DFT results

Q: What does r2SCAN+rVV10 give for AuKPo2 (space group P4/mbm, tetragonal)?
A: The ΔEf is -0.43 eV atom⁻¹.

Q: What does r2SCAN give for Re2MoB4C (space group P3m1, trigonal)?
A: The net magnetic moment μ is 0.00 μB per atom.

Task: estimate the r2SCAN result for Mg3Li3P2N (space group I-4m2, tetragonal).
Answer: net magnetic moment μ 0.00 μB per atom

Task: estimate the r2SCAN+rVV10 result for LiCeNF2 (space group Cmcm).
Answer: ΔEf -2.95 eV atom⁻¹